| formula | space group | system | functional | κ$_{lat}$ [W/mK] | κ$_{L}$ (isotopically pure) [W/mK] | lattice thermal conductivity at a grain size of 100 nm [W/mK] | phonon thermal diffusivity [mm²/s] | volumetric heat capacity at constant volume [MJ/(m³ K)] | heat-capacity-weighted anharmonic linewidth (% of frequency) |
|---|---|---|---|---|---|---|---|---|---|
| ErMn2O5 | Pbam | at 300 K | r2SCAN+U | 8.9 | 9.0 | 5.0 | 3.2 | 2.84 | 1.2 |